Simulation summary

compound  space group  functional  V/N [Å³/atom]
HfMoO$_{5}$  No. 107  r2SCAN meta-GGA  19.1